Calculated properties

Within GGA-PBE, R8 Ge in R-3 (remark: doubtful: it includes the strain energy of another functional's geometry) is found to have an energy relative to the lonsdaleite phase of 128.8 meV per atom.

Within SCC-DFTB (tight binding), Si is found to have an energy relative to the lonsdaleite phase of -9.98 meV per atom.